{"compound": "bare (100) face of TiN", "system": "(1,3-cyclohexadiene)(p-cymene)ruthenium adsorbed on a full inhibitor layer of aniline (bound by aniline → C6H6N* + ½ H2; 4.5 per nm²), surface cell area 1.78 nm²", "method": "r²SCAN+rVV10", "closest C···H contact, C of the molecule to H of an inhibitor [Å]": 2.47, "precursor Ru height above the top non-hydrogen atom of the undisturbed layer [Å]": 3.8, "Bader charge of the adsorbate [e]": 0.00}